Calculated properties

With PBEsol, we obtain for Hf3TiO8 (C2/m) (remark: doubtful: two programs disagree under PBEsol) an orientation-averaged phonon thermal conductivity at 300 K of 6.499 W/(m K) and a direction-averaged lattice contribution to the thermal conductivity at 300 K with every element isotopically pure of 6.513 W/(m K). Calculations on orthorhombic Pt3ZnO6 (#65) with PET-OMat-S+D3(BJ) (machine-learned potential) yield an orientation-averaged phonon thermal conductivity at 300 K of 26.37 W/(m K) and a direction-averaged lattice contribution to the thermal conductivity at 300 K with every element isotopically pure of 26.91 W/(m K).